Simulation summary

chalcopyrite CuGaSe2 [I-42d] / r²SCAN / mean CLTE (1000 K) 10.5 ppm/°C / mean CLTE (1300 K) 10.5 ppm/°C
fcc Ce / r²SCAN / superconducting T_c for a Coulomb pseudopotential of 0.10 0.00 K / superconducting T_c for a Coulomb pseudopotential of 0.16 0.00 K
Ag(C4H4N2)(NO2) [C2/c] / r2SCAN+rVV10 / mean vibrational wavenumber of the Ag sublattice 87 cm^-1 / mean vibrational wavenumber of the C sublattice 855 cm^-1 / mean vibrational wavenumber of the O sublattice 393 cm^-1 / mean vibrational wavenumber of the N sublattice 686 cm^-1 / mean vibrational wavenumber of the H sublattice 1686 cm^-1
SrCu(OH)4·H2O [P2/c] / r²SCAN / per-axis rms displacement of Sr atoms from equilibrium at 0 K 0.044 Å / per-axis rms displacement of Cu atoms from equilibrium at 0 K 0.046 Å / per-axis rms displacement of O atoms from equilibrium at 0 K 0.069 Å / per-axis rms displacement of H atoms from equilibrium at 0 K 0.148 Å